| compound | theory | result |
|---|---|---|
| a Σ13(134) grain boundary in Mo with O in hole 3 and C for its roomy atom and its tight atom taken out | PET-MAD (a learned potential, relaxed ang: 5.5) | average segregation energy per defect -1.41 eV; γ_GB 0.71 J/m²; excess volume 1.10 angstrom |
| Σ = 5 (210) CSL boundary in Cu containing one loose-site vacancy per 2-fold cell | DFT-r2SCAN | average segregation energy per defect 0.136 eV; γ_GB 1.743 J/m²; excess volume 0.700 angstrom; specific resistance AR 0.296 fΩ m² |
| Mo Σ5(210) grain boundary with substitutional S at the tight site | r2SCAN (VASP, on a learned potential's structure, cutoff ev: 450, mesh ang: 32, semicore: True) | average segregation energy per defect -2.34 eV; γ_GB 0.58 J/m² |
| Σ5(210) grain boundary in Cu with C at interstitial site 2 (2-fold supercell) | r2SCAN (our DFT code, on a learned potential's structure, grain ang: 14, mesh ang: 45, relaxed ang: 9) | average segregation energy per defect -0.94 eV; γ_GB 0.48 J/m² |
| Σ13(134) boundary of W with H occupying interstitial position 2 | HSE06 (our DFT code, on a learned potential's structure, coarse mesh) | average segregation energy per defect -0.95 eV; γ_GB 2.12 J/m² |
| a Σ9(114) grain boundary in Cu with O in hole 1 | PET-MAD (a learned potential, grain ang: 16, relaxed ang: 11) | average segregation energy per defect -0.35 eV; γ_GB 0.46 J/m²; excess volume 0.370 angstrom |
| O-decorated Σ17(530) boundary in Mo (interstitial position 3) | PET-MAD (a learned potential) | average segregation energy per defect -2.22 eV; γ_GB 0.56 J/m²; excess volume 0.349 angstrom |
| W Σ3(111) with P_W at the tight GB site (2× cell) | DFT-r2SCAN | average segregation energy per defect -2.37 eV; excess volume 0.543 angstrom |